Computed values

Compound, Space group, Case, Method, Remark, Result
monoclinic O₂Zr, No. 14, "Mo_Zr center, charge +1, spin 1/2, about C1 symmetry, nucleus: O with 1 Mo at 2.09 Å and 3 Zr at 2.19 to 2.34 Å, 2.09 Å from the atom with the most spin", HSE06, -, ¹⁷O A_iso 0.14 MHz; anisotropic ¹⁷O hyperfine coupling constant b (A∥ = a + 2b) -5.60 MHz; ¹⁷O quadrupole coupling constant -2.99 MHz; asymmetry of the EFG tensor 0.19; spin density integrated over the atom's Voronoi cell 0.031 electrons; p-orbital spin population in the atom's PAW sphere 0.012 electrons
low-cristobalite SiO₂(101) (single-silanol coverage: 4.9 nm⁻²), -, "band of the antisymmetric Si-O stretch of O bonded to C and Si (mixed with the O-C stretch of CH3 bonded to O; 2 modes per cell) at the reacting site after the step O-H* + Si(nPr)(OMe)3 → O-Si(OMe)3* + C3H8, 1.6 nm² cell", r²SCAN+rVV10, such values missed their lab check in r2SCAN+rVV10; the product may have lower forms, harmonic wavenumber of the lowest mode in the band 833 cm-1; position of the band's highest-lying mode in the harmonic approximation 861 cm-1; harmonic wavenumber for polarization perpendicular to the surface 860 cm-1; harmonic frequency ω as probed by a surface-parallel IR field 847 cm-1
V_N + F near the Al₂O₃/GaN(0001) interface, -, "4.1 Å into the GaN from interface 1, the Ga face, (0001), of GaN against Al2O3", TASK, one site in one model; the same calculation in HSE06 missed its lab check, "E(+2/0) − EV, with EV of GaN 2.34 eV"
the reactant complex of the gas-phase oxidative addition RhCp + SiHCl3 → RhH(SiCl3)Cp, -, triplet, PBE0-D3(BJ)//ωB97X-D3(BJ), not checked against measurements, "H_rel (298 K, separated reactants as zero) -71.3 kJ mol⁻¹"
reaction Ti(N(CH3)2)2Cl2* → Ti(N(CH3)2)2Cl* + Cl* on Al-terminated Al3Ti(110) precovered with 2.9 N(CH3)2 per nm², -, 1.4 nm² cell, harmonic transition-state theory on optB88-vdW//rev-vdW-DF2, "the same calculation in rev-vdW-DF2 missed its lab check on clean surfaces' barriers; the barrier may be too high, as the path starts above the reactants' lowest state; the program warned about an electronic state; the layer rearranges into a higher form than its reference, and a lower one may exist; may be too fast, as any rise to the separated fragments isn't counted", "log10(reaction probability per collision from the gas) at 300 °C, site blocking by the layer ignored -8.2"
monoclinic HfO2, P21/c, "Ba on Hf's site next to interstitial Cu, charge +1, spin 1, about C1 symmetry, nucleus: Hf with 7 O at 2.03 to 2.37 Å, 3.35 Å from the atom with the most spin", HSE06, hardly checked against measurements for such a metal; the isotropic part lacks core polarization, ¹⁷⁷Hf A-tensor eigenvalue of smallest magnitude -11.1 MHz; intermediate-magnitude principal value of the ¹⁷⁷Hf hyperfine tensor -11.8 MHz; largest-magnitude principal value of the ¹⁷⁷Hf hyperfine tensor -12.2 MHz
the reaction CH3N(CH2)CH3* → CH3N(CH2)CH2* + H* on Al-terminated Ni2Al3(10-11), -, -, rev-vdW-DF2, this method missed its lab check, reaction barrier measured from the adsorbed reactant 1.38 eV
step from cyclo[CCH₂CHCHCCHCHCH]* and O* (initial state) to cyclo[CCHCHCHCCHCHCH]* and OH* (final state) on the Rh(100) facet, -, -, harmonic transition-state theory on RPBE//rev-vdW-DF2, -, "log10 of the forward rate coefficient in s⁻¹ per surface site at 200 °C, for unit coverages of the reactants 5.2; log10 of the forward rate coefficient in s⁻¹ per surface site at 300 °C, for unit coverages of the reactants 6.6; log10 of the forward rate coefficient in s⁻¹ per surface site at 400 °C, for unit coverages of the reactants 7.6; log10 of the backward rate constant in site⁻¹ s⁻¹ at 300 °C and unit coverages 4.8"